MgAs$_4$ (magnesium arsenide) in P4$_1$2$_1$2, no. 92 by r2SCAN → highest phonon frequency 300 cm-1, highest longitudinal phonon frequency at gamma 300 cm-1, mean phonon frequency 175 cm-1, Debye temperature of the mean phonon frequency 336 K, widest phonon gap 42 cm-1, zero point energy 32.6 meV/atom
DyTiO$_3$Cl in C2/m, no. 12 by r2SCAN → highest phonon frequency 815 cm-1, highest longitudinal phonon frequency at gamma 815 cm-1, mean phonon frequency 324 cm-1, Debye temperature of the mean phonon frequency 621 K, widest phonon gap 0 cm-1, zero point energy 60.2 meV/atom
MgZn4S5 in P3m1 by r2SCAN → highest phonon frequency 421 cm-1, mean phonon frequency 219 cm-1, Debye temperature of the mean phonon frequency 421 K, widest phonon gap 9 cm-1, zero point energy 40.8 meV/atom, isochoric specific heat at 298 K 0.501 J/(g K)
Ni$_2$ScTaO$_6$ (nickel scandium tantalum oxide) in R3, no. 146 by r2SCAN+U → highest phonon frequency 784 cm-1, highest longitudinal phonon frequency at gamma 784 cm-1, mean phonon frequency 358 cm-1, Debye temperature of the mean phonon frequency 687 K, widest phonon gap 57 cm-1, zero point energy 66.6 meV/atom
diindium pentatelluride in I4/m, no. 87 by r2SCAN+rVV10 → highest phonon frequency 197 cm-1, mean phonon frequency 100 cm-1, Debye temperature of the mean phonon frequency 192 K, widest phonon gap 8 cm-1, zero point energy 18.6 meV/atom, isochoric specific heat at 298 K 0.197 J/(g K)
As2S3 in C2/m by r2SCAN+rVV10 → highest phonon frequency 358 cm-1, highest longitudinal phonon frequency at gamma 358 cm-1
CrWO4 in Cmmm by r2SCAN+U → highest phonon frequency 838 cm-1, mean phonon frequency 407 cm-1, Debye temperature of the mean phonon frequency 781 K, widest phonon gap 0 cm-1, zero point energy 75.7 meV/atom, isochoric specific heat at 298 K 0.359 J/(g K)
Na3PaSn2S6 in C2/m by r2SCAN → highest phonon frequency 325 cm-1, mean phonon frequency 151 cm-1, Debye temperature of the mean phonon frequency 290 K, widest phonon gap 9 cm-1, zero point energy 28.1 meV/atom, isochoric specific heat at 298 K 0.389 J/(g K)
ferrous pseudobrookite (FeTi$_2$O$_5$) by r2SCAN+U → highest phonon frequency 843 cm-1, highest longitudinal phonon frequency at gamma 838 cm-1, mean phonon frequency 373 cm-1, Debye temperature of the mean phonon frequency 715 K, widest phonon gap 0 cm-1, zero point energy 69.3 meV/atom
Ruddlesden-Popper Sr$_3$Mn$_2$O$_7$ by r2SCAN+U → highest phonon frequency 780 cm-1, highest longitudinal phonon frequency at gamma 700 cm-1, mean phonon frequency 321 cm-1, Debye temperature of the mean phonon frequency 615 K, widest phonon gap 7 cm-1, zero point energy 59.6 meV/atom
CsAuSe$_3$ (cesium gold selenide) in C2/c, no. 15 by r2SCAN+rVV10 → highest phonon frequency 242 cm-1, mean phonon frequency 106 cm-1, Debye temperature of the mean phonon frequency 204 K, widest phonon gap 66 cm-1, zero point energy 19.8 meV/atom, isochoric specific heat at 298 K 0.213 J/(g K)
intermetallic BaRhIn$_2$ in Cmcm, no. 63 by r2SCAN → highest phonon frequency 163 cm-1, mean phonon frequency 99 cm-1, Debye temperature of the mean phonon frequency 190 K, widest phonon gap 0 cm-1, zero point energy 18.4 meV/atom, isochoric specific heat at 298 K 0.208 J/(g K)